Ru(0001), with a quarter layer of O in hcp hollows (2×2), C atom (bonded to O and 3 C) of intact adsorbed tBuOH, coverage 0.99 per nm² by r2SCAN on r2SCAN+rVV10 geometries -> Bader charge of C (ground state) 0.45 e
h-BN in P63/mmc, interstitial Ta by r2SCAN+rVV10 -> Bader charge of the Ta atom (defect charge +2) 1.55 e, Bader charge of the Ta atom (defect charge +1) 1.28 e, Bader charge of the Ta atom (defect charge 0) 1.09 e, Bader charge of the Ta atom (defect charge -1) 0.73 e
non-crystalline SiO2 with 4.1 surface OH groups per square nanometer, reaction O-H* + Ru(tmm)(CO)3 → O-Ru(CO)3(tmm·H)* (Ru(tmm)(CO)3 = tricarbonyl(trimethylenemethane)ruthenium) at a full inhibitor layer of (tert-butyl)(dimethylamino)dimethylsilane (bound by SiMe2(tBu)(NMe2) + H* → SiC6H15* + C2H7N; 2.1 per nm²), 1.45 nm² cell by r2SCAN+rVV10 (remark: not checked against measurements; one patch of a glass that a learned potential made; the slab has a lower form) -> reaction energy (from the separated reactants to the adsorbed products) 0.21 eV
gas-phase oxidative addition Ru(PhEt) + HCl → RuH(PhEt)Cl, PhEt: ethylbenzene by ωB97X-D3(BJ) -> Hirshfeld charge on the Ru in the product 0.32 e
Ir(111)-(2×2)-O (θ = 1/4, fcc sites), Cl atom (bonded to Ir of the surface) of reacted TaCl5 (split into Cl4Ta (on Ir and O) and Cl (on Ir)), coverage 0.98 per nm² by r2SCAN+rVV10 (remark: other products may be lower) -> bond length Cl-Ir (to the surface) 2.29 Å, height above the adsorbate-free surface's top heavy atom 1.1 Å
N-terminated ε-TaN(10-11) with one Ta atom 3.7 Å below the surface replaced by Cl, Cl relaxes off the site by r2SCAN+rVV10 on rescaled rev-vdW-DF2 geometries (remark: the same calculation in rev-vdW-DF2 missed its lab check on pure metals; metastable, as a structure with a displaced host atom lies over 1 eV lower) -> substitution energy (Cl taken from gaseous HCl minus ½ H2, Ta returned to solid Ta) 7.77 eV
the transition state of the gas-phase ligand exchange Mo(CH2CHCH2)Cp(CO)2 + Zn(C2H5)2 → Mo(C2H5)Cp(CO)2 + Zn(CH2CHCH2)(C2H5), singlet path, step 1 of 2 by ωB97X-D3(BJ) -> Mo-C distance (bond that the reaction breaks) 2.22 Å, Mo-C Mayer bond order (bond that the reaction breaks) 1.02, Zn-C distance (bond that the reaction breaks) 1.98 Å, Zn-C Mayer bond order (bond that the reaction breaks) 0.97, Mo-C distance (bond that the reaction forms) 3.42 Å, Mo-C Mayer bond order (bond that the reaction forms) 0.04
gaseous SnCl(NH2)2, name: diamidochlorotin by ωB97M-V without VV10//ωB97X-D3(BJ) (remark: not checked against measurements) -> mean static electronic polarizability 11.9 Å³
single interstitial Sb atom in a-W2N, relaxed from the largest voids, mean over sites by PBEsol on r2SCAN geometries (remark: the same calculation in r2SCAN missed its lab check; a learned potential made the glass; other atoms move most in some hops; the glass settled further at some sites; single hops understate the barrier to diffusion) -> barrier of the easiest single hop 2.69 eV, solution energy at the easiest hop's saddle (against bulk Sb) 2.77 eV
monolayer α-In2Se3 (tetrahedral side up) sliding over monolayer α-In2Se3 (tetrahedral side down) from the AbBcA BaCcB to the AbBcA CbAaC configuration, at -1% biaxial strain, sites lettered from the bottom, anions in capitals by rev-vdW-DF2 (remark: not checked against measurements; a layer's own planes slip at some shifts, so it may keep its form only by symmetry; sensitive to the choice of valence shells) -> energy of a shear domain wall (Frenkel-Kontorova model) 0.668 eV/nm, energy of a tensile domain wall (Frenkel-Kontorova model) 1.232 eV/nm, width of a tensile domain wall (Frenkel-Kontorova model) 6.09 nm
gaseous CuCl(PH3), name: chloro(phosphine)copper by ωB97M-V//ωB97X-D3(BJ) -> Cl 3p share of the orbital emptied by vertical ionization 66 %, Cu 3d share of the orbital emptied by vertical ionization 31 %, root-mean-square radius of the orbital emptied by vertical ionization 1.5 Å
amorphous 10:1:1 indium-gallium-zinc oxide, In atom (bonded to 6 O at 2.11 to 2.41 Å), defect-free, quenched sample 4 by LAK on r2SCAN geometries (remark: such values missed their lab check, which had only other elements; a learned potential made the glass) -> quadrupole coupling C_Q of ¹¹⁵In 213 MHz